Simulation summary

Crystal & Symmetry & Case & Functional & Remark & Result \\
\hline
amorphous In-Ga-Zn oxide (In:Ga:Zn = 3:1:2) & - & metal with a share of the trapped electrons at an O vacancy (charge 0) & r2SCAN ΔSCF & not checked against measurements; a learned potential made the glass; some sites may ionize in a larger cell; some sites include a lasting rearrangement of the glass & site-averaged In 3d CLS in 5-fold oxygen coordination (11 sites, site BE minus mean In BE in the defect-free film) -0.31 eV \\
amorphous Al$_{2}$O$_{3}$ film on amorphous InGa$_{3}$Zn$_{2}$O$_{8}$ & - & O atom (bonded to 1 H at 0.97 Å, 1 Al at 1.81 Å, 1 Ga at 2.13 Å and 1 Zn at 2.22 Å; bonded to the added H; 0.3 Å into the amorphous InGa3Zn2O8 from the interface) at interstitial H (charge +1; 0.9 Å into the amorphous InGa3Zn2O8 from the interface) in a stack & HSE06 ΔSCF & atoms' shifts narrowly missed their lab check; one small model of the interface & O 1s binding energy shift with respect to the same atom without the defect 2.20 eV \\
wurtzite gallium(III) nitride & P6$_{3}$mc & Ca$_{Ga}$–Mg$_{Ga}$, charge -1, spin 1/2, about Cs symmetry, nucleus: Ga with 4 N at 1.93 to 1.94 Å, 1.93 Å from the atom with the most spin, mean of 2 alike & PBEsol on HSE06 geometries & the isotropic part lacks core polarization & isotropic hf interaction constant a of ⁶⁹Ga -73.3 MHz; anisotropic part (A∥ − a$_{iso}$)/2 of the ⁶⁹Ga hyperfine interaction 2.39 MHz \\
Pt–F bond scission of PtF* to Pt* + F* over Pt(111) & - & - & r2SCAN+rVV10//rev-vdW-DF2 & the same calculation in rev-vdW-DF2 missed its lab check & E$_{a}$ from the adsorbed reactant 0.95 eV \\
non-crystalline Al$_{2}$O$_{3}$ carrying 7.2 OH per nm² of surface & - & N atom (bonded to 2 C and Si, and to Al of the surface) of intact adsorbed SiH2(NEt2)2, θ = 0.45 nm⁻² & HSE06 ΔSCF on r2SCAN+rVV10 geometries & its lab check passed, but had no case like this; one small patch, and a learned potential made the glass; the surface is metastable, as it has a lower form & N 1s binding energy (referenced to the vacuum level of the adsorbate-free surface, calibrated to one measured line) 404.51 eV \\
quartz (silicon dioxide) & P3$_{2}$21 & B$_{Si}$–Cu$_{i}$, M$_{tot}$ = 1 μ_B at q = -1, M$_{tot}$ = 0 μ_B at q = -2, metastable state at q = -1 & HSE06 & it has rearranged away from the named sites; one charge is never the lowest (negative U); such barriers missed their lab check, and real ones can be far lower & classical e⁻ capture barrier (CCD curve crossing, q$_{initial}$ = -1) 1.19 eV; nonradiative electron capture barrier in the Marcus approximation, charge state -1 before capture 0.82 eV \\
O vacancy close to the Ge(001)/GeO$_{2}$ interface & - & at a depth of 4.8 Å in amorphous GeO$_{2}$ from interface 1, 2-fold coordinated by Ge & HSE06 & one site in one model & net spin magnetic moment in charge state +1 1 μB; shortest distance between Ge atoms on opposite sides of the vacancy, charge state +1 4.01 Å; largest Hirshfeld-projected spin on any one atom, an Ge atom, charge state +1 0.57 μB \\
zinc-blende SiGe & - & W$_{i}$ center, an ordered alloy, charge +1, spin 1/2, about C3v symmetry, nucleus: Ge with 4 Si at 2.40 Å, 4.92 Å from the atom with the most spin & DD-PBE0 on HSE06 geometries & sensitive to the k-mesh; the isotropic part lacks core polarization & isotropic ⁷³Ge hyperfine constant -17.9 MHz; b(⁷³Ge) (hyperfine tensor with A∥ = a + 2b) -3.72 MHz \\
zinc-blende InP & F-43m & Be on In's site next to Mg on In's site, charge 0, atom: P with 1 Be at 2.21 Å, 1 P at 2.26 Å and 2 In at 2.62 Å, 2.2 Å from the defect & HSE06 ΔSCF on r2SCAN geometries & such values missed their lab check, which had only other elements; one k-point can split like atoms by about 0.3 eV & binding-energy shift of the P 2p photoemission peak from its position in the defect-free material 0.43 eV \\
BP & F-43m & interstitial Na at the coherent twin boundary on (111), a rotation twin, charge +1, relative to its lowest site in the bulk on the polar fault's lower-energy side & r2SCAN (VASP) & not checked against measurements; uncertain by about 0.005 eV from the potential step across the fault & relative energy of the site coordinated by 3 B and 3 P atoms, 0.1 Å from the fault centre towards the anion-terminated face -1.002 eV; relative energy of the site coordinated by 4 B, 2.3 Å from the fault centre towards the cation-terminated face 0.039 eV; relative energy of the site coordinated by 4 P and 6 B atoms, 2.3 Å from the fault centre towards the anion-terminated face 0.920 eV; relative energy of the site coordinated by 4 B, 3.0 Å from the fault centre towards the anion-terminated face 0.006 eV; defect site energy at a distance of 3.0 Å from the central plane of the fault in the cation-face direction (coordination: 4 P, 6 B) 0.955 eV; relative energy of the site coordinated by 4 P and 6 B atoms, 4.9 Å from the fault centre towards the anion-terminated face 0.918 eV \\
bare Rh(111) & - & ordered monolayer of the phosphonic acid C11H23O3P (R-PO(OH)2 → RPO3H* + ½ H2, R = undec-10-enyl), 3.22 molecules per nm², 1 per cell & optB88-vdW on rev-vdW-DF2 geometries & not checked against measurements; noisy by about 0.05 eV & substrate work function before coating 5.47 eV \\
hexagonal NbN (niobium mononitride) & P$\bar{6}$m2 & Os in solid solution, element-rich limits at μ$_{i}$ = μ$_{i}$(pure element) or where a vacancy formation energy reaches zero, other compounds neglected & RPBE on r2SCAN geometries & the same calculation in r2SCAN missed its lab check; may not be converged with the cell's size; this route is in doubt & activation energy for N-vacancy-mediated diffusion at equilibrium under Nb-rich conditions, referenced to the most stable site 6.65 eV; equilibrium activation energy for diffusion by the N vacancy mechanism, relative to its most stable site (N-rich limit) 12.37 eV \\
HfSSe (Se-Hf-S from the top) on HfS$_{2}$ in the AbC BcA stacking & - & stacking notation starts at the bottom, capitals mark anions, common in-plane lattice imposed on the layers & optB86b-vdW & not checked against measurements & out-of-plane potential difference (top minus bottom, in vacuum) 2.3 mV; in-plane rigid-layer mode frequency 9.6 cm^-1; rigid-layer LBM frequency 29.1 cm^-1 \\
hydroxylated hexagonal La$_{2}$O$_{3}$(0001) (10.0 OH/nm²) & - & Cl atom (bonded to La of the surface; accepting 4 H bonds from O) of reacted SiCl4 (split into Cl3Si (on O) and Cl (on La)), θ = 0.83 nm⁻² & PBEsol ΔSCF on r2SCAN+rVV10 geometries & its lab check passed, but had no case like this; one of several forms of this termination; the surface is metastable, as it has a lower form; other products may be lower; a little less sure, as it converged slowly & Cl 2p3/2 binding energy (referenced to the vacuum level of the adsorbate-free surface, calibrated to one measured line) 201.19 eV \\
amorphous In-Ga-Zn-O (In:Ga:Zn = 1:1:2) & - & O atom (bonded to 1 In and 2 Zn; 3.38 Å from the defect) at an O vacancy holding one H (charge -1; as H on metal; the missing O was bonded to 1 In and 3 Zn; nearest metals Zn at 1.7 Å, In at 1.8 Å, Zn at 2.2 Å, Zn at 2.5 Å and Zn at 3.5 Å) & HSE06 on r2SCAN geometries & such values missed their lab check; a learned potential made the glass; it may ionize in a larger cell; metals trap two of the electrons, and in HSE06 such forms are almost never as stable as charge +1 & nuclear quadrupole coupling constant C_Q of ¹⁷O 4.83 MHz \\
cubic C (carbon) & Fd$\bar{3}$m & Mg$_{C}$–N$_{C}$, charge +1, spin 1, about C3v symmetry, nucleus: N with 3 C at 1.49 Å and 1 Mg at 1.80 Å, part of the defect, 3.02 Å from the atom with the most spin & r2SCAN on HSE06 geometries & - & quadrupolar coupling constant C$_{Q}$ for nitrogen-14 -7.04 MHz; Voronoi spin population of the atom 0.001 electrons \\
amorphous Ga-Zn oxide (Ga:Zn = 1:1) & - & mean spectrum of 8 random O atoms, defect-free, quenched sample 3, 1 eV broadening, energy scale calibrated to ZnO's measured peak & LAK with a full core hole on r2SCAN geometries & such values missed their lab check; a learned potential made the glass & rising-edge energy at 0.25 Mb in the O K-edge absorption spectrum 532.43 eV; E$_{centroid}$ (O K-edge XAS, 528–548 eV) 538.68 eV; energy of the absorption maximum in the single-peaked O K-edge spectrum 537.6 eV \\
SiHCl3 adsorbed on bare wurtzite ZnO(10-10) & - & coverage 0.75 per nm², intact & ωB97M-V//r2SCAN+rVV10 & not checked against measurements; at best metastable, as a reacted form is lower in r2SCAN+rVV10 & E$_{ad}$ (negative values indicate attraction to the surface) -2.06 eV \\
monoclinic hafnium dioxide & - & W$_{i}$ center & r2SCAN & - & tungsten Bader net charge at a total defect charge of -1 0.63 e; tungsten Bader net charge at a total defect charge of -2 0.38 e \\
antimony adatom on molybdenum (100) & - & - & transition-state theory on PBEsol & the same calculation in r2SCAN+rVV10 missed its lab check on barriers; probably depends on the cell's size; the prefactor is assumed, and may be tenfold off & k$_{ex}$ per path, adatom ↔ surface atom (T = 25 °C) 4.1e-17 s⁻¹; k$_{ex}$ per path, adatom ↔ surface atom (T = 100 °C) 2.7e-11 s⁻¹; k$_{ex}$ per path, adatom ↔ surface atom (T = 250 °C) 0.00012 s⁻¹; k$_{ex}$ per path, adatom ↔ surface atom (T = 400 °C) 0.56 s⁻¹ \\
wurtzite beryllia & P6$_{3}$mc & N$_{i}$ center, in the q = -1 charge state & PBEsol & - & on-site force constant of N along the softest direction 17.5 eV/Å²; on-site force constant of N along the intermediate principal axis 33.7 eV/Å²; maximum principal value of the onsite force-constant tensor Φ$_{ii}$ of the nitrogen atom 46.9 eV/Å² \\
atomic I adsorbed on Ni/Si-terminated NiSi(111) precovered with 10.4 O per nm² & - & 1.54 nm² cell & rev-vdW-DF2 & the surface itself rearranges; the layer rearranges into a lower form than its reference; the layer has a lower arrangement that the search missed; may include a further rebuilding of the surface & q$_{ads}$ (Bader) -0.26 e; change in work function due to adsorption -0.14 eV; harmonic ν$_{max}$ of the adsorbate 116 cm^-1 \\
antipolar orthorhombic (Pbca) HfO2 with C on 1.56% of the anion sites and compensating vacancies on 1.56% of the O sites & - & stress-free, Hf32CO62 cell & r2SCAN+rVV10 & not checked against measurements & minimum pseudocubic lattice parameter 4.996 Å; intermediate-length cell edge in the pseudocubic setting 5.070 Å; max(a$_{pc}$, b$_{pc}$, c$_{pc}$) 5.222 Å \\
hafnon (hafnium orthosilicate) & - & vanadium incorporated on the Hf sublattice, most stable configuration of each charge state & HSE06 & the supercell may bias an open shell's anisotropy; not checked against measurements & lowest eigenvalue of the elastic dipole tensor in charge state 0 (positive for lattice expansion) -13.1 eV; P$_{2}$ (q = 0), elastic dipole tensor eigenvalue with P$_{1}$ ≤ P$_{2}$ ≤ P$_{3}$ (positive for expansion) -10.5 eV; largest principal value of the elastic dipole tensor in charge state 0 (positive for lattice expansion) -10.5 eV \\